Computed values

We ran r²SCAN+rVV10 on triclinic AuInSe₂ in P1̄ and found that its formation energy is -0.38 eV/atom.